At the DFT (PBEsol) level, a mercury-for-gold substitution (Hg_Au) in FrAuSe (Cmcm, No. 63) (25% Hg) shows a theoretical gap between filled and empty levels of 0.000 eV. At the hybrid DFT (HSE06) level, a neutral fluorine self-interstitial (F_i) in KAgRuF6 (P312, No. 149) (27-atom cell) shows a theoretical gap between filled and empty levels of 0.066 eV, a net spin moment of the cell of 7 μB and a largest spin moment on one atom of 1.751 μB. According to HISS, a neutral F vacancy in SrZnSbF (P4/nmm) (32-atom cell) (remark: doubtful: the moment doesn't fit the electron count, so bands are partly filled on this k-mesh) has a theoretical gap between filled and empty levels of 0.000 eV, a net spin moment of the cell of 0.750 μB and a largest spin moment on one atom of 0.023 μB. At the rev-vdW-DF2 level, Sb4Te3 (R-3m, No. 166) shows a theoretical gap between filled and empty levels of 0.000 eV. According to GFN1-xTB (tight binding), Al substituting for Ge (site 5 of 5) in Ge5Si (P-1) (1 in 20) has a theoretical gap between filled and empty levels of 0.000 eV. According to hybrid DFT (HSE06), Rh substituting for Ge in α-GeTe (R3m) (1 in 16) has a theoretical gap between filled and empty levels of 0.000 eV. According to DFT (LDA), a neutral indium antisite on the phosphorus site (In_P) (site 4 of 4) in In8P4As3Sb (P3m1, No. 156) (48-atom cell) has a theoretical gap between filled and empty levels of 0.000 eV. According to N12, an arsenic-for-sulfur substitution (As_S) in CsLiFeS2 (Cmme, No. 67) (1 in 12) (remark: doubtful: the moment doesn't fit the electron count, so bands are partly filled on this k-mesh) has a theoretical gap between filled and empty levels of 0.000 eV. According to PBEsol0, LiAg2SbSe4 (I-4, No. 82) has a theoretical gap between filled and empty levels of 1.777 eV. According to sX-LDA, a neutral chlorine self-interstitial (Cl_i) in TlHgInCl6 (P312, No. 149) (27-atom cell) has a theoretical gap between filled and empty levels of 2.312 eV, a net spin moment of the cell of 1 μB and a largest spin moment on one atom of 0.601 μB. According to hybrid DFT (HSE06), a neutral oxygen vacancy (V_O) (site 2 of 2) in K2PbCr2O8 (R-3m, No. 166) (26-atom cell) has a theoretical gap between filled and empty levels of 1.261 eV, a net spin moment of the cell of 2 μB and a largest spin moment on one atom of 1.490 μB. At the HSE06+D3(BJ) level, a vanadium-for-tellurium substitution in smirnite (Bi2TeO5) (1 in 4) shows a theoretical gap between filled and empty levels of 2.465 eV, a net spin moment of the cell of 1 μB and a largest spin moment on one atom of 0.735 μB. According to vdW-DF2, ordered Sn0.5Si0.125Ge0.375 (Pm, No. 6) has a theoretical gap between filled and empty levels of 0.000 eV. According to DFT (r2SCAN), a neutral arsenic self-interstitial (As_i) in In2AlPAs2 (P1, No. 1) (24-atom cell) has a theoretical gap between filled and empty levels of 0.000 eV. According to DFT (LDA), a neutral germanium vacancy (V_Ge) (site 2 of 2) in ordered Sn0.125Ge0.25Si0.625 (Pmm2, No. 25) (32-atom cell) has a theoretical gap between filled and empty levels of 0.000 eV. According to WC, a zinc-for-gold substitution (Zn_Au) in Zr3Au2Al (Fd-3m, No. 227) (1 in 8) has a theoretical gap between filled and empty levels of 0.000 eV. According to DFT (LDA), a phosphorus-for-nitrogen substitution (P_N) (site 1 of 3) in a sheet of CuB2C8N8 (1 in 8) has a theoretical gap between filled and empty levels of 0.961 eV. According to DFT (PBEsol), Sb substituting for Hg in Mg2HgS3 (Fdd2) (1 in 4) has a theoretical gap between filled and empty levels of 0.314 eV. According to DFT (LDA), Cd7STe6 (R3m) has a theoretical gap between filled and empty levels of 0.145 eV. At the DFT (PBEsol) level, a germanium-for-indium substitution (Ge_In) in tetragonal AgInS2 (1 in 8) shows a theoretical gap between filled and empty levels of 0.000 eV. According to HLE16, a lithium-for-tin substitution (Li_Sn) in alpha-PbO2-type SnO2 (Pbcn, No. 60) (1 in 16) has a theoretical gap between filled and empty levels of 0.416 eV. At the DFT (r2SCAN) level, neutral copper at an interstitial site (Cu_i) in Y2CS (R-3m, No. 166) (28-atom cell) shows a theoretical gap between filled and empty levels of 0.000 eV. At the hybrid DFT (HSE06) level, a tellurium-for-boron substitution (Te_B) in chalcopyrite CuBS2 (1 in 8) shows a theoretical gap between filled and empty levels of 0.000 eV. According to HSE12, a neutral tin antisite on the germanium site (Sn_Ge) (next to 5 S and 1 Se) in Sn8Ge2S9Se (P1, No. 1) (40-atom cell) (remark: doubtful: the k-points may have missed a band edge, or a crossing of bands) has a theoretical gap between filled and empty levels of 0.198 eV. According to DFT (r2SCAN), a tin-for-arsenic substitution (Sn_As) (site 6 of 6) in InGa3Al2As6 (P1, No. 1) (1 in 12) has a theoretical gap between filled and empty levels of 0.000 eV. According to r2SCAN+rVV10, a neutral sulfur vacancy (V_S) (site 1 of 7) in ordered MoS1.75Te0.25 (P3m1, No. 156) (36-atom cell) has a theoretical gap between filled and empty levels of 0.018 eV. At the MS0 level, a neutral sulfur vacancy (V_S) in HgSnS (P-1, No. 2) (36-atom cell) shows a theoretical gap between filled and empty levels of 0.000 eV. At the DD-r2SCANH level, neutral K on the Rb site in RbKPdBr4 (Pmmm) (28-atom supercell) shows a theoretical gap between filled and empty levels of 4.289 eV. At the DFT (LDA) level, a selenium-for-antimony substitution (Se_Sb) (site 2 of 5) in BeSb2 (C2/c, No. 15) (1 in 32) shows a theoretical gap between filled and empty levels of 0.000 eV. According to r2SCAN+rVV10, a neutral In vacancy (site 3 of 7) in In7PAs4Sb2 (R3m) (42-atom cell) has a theoretical gap between filled and empty levels of 0.000 eV. According to hybrid DFT (HSE06), an arsenic-for-selenium substitution (As_Se) (3-fold site) in In2ZrSe3 (P2_1/m, No. 11) (1 in 12) has a theoretical gap between filled and empty levels of 0.000 eV. According to optB88-vdW, SnGeSSe3 (P-1, No. 2) has a theoretical gap between filled and empty levels of 0.025 eV.